Q: What does r²SCAN+rVV10 give for hexagonal NaLa3Te4 in P6_3/mmc?
A: The average volume per atom is 34 Å³/atom.

Task: estimate the r2SCAN result for a neutral Co vacancy in Mn4Co4Rh4SnSb3 in Cmmm (Co-rich).
Answer: defect formation energy 0.2 eV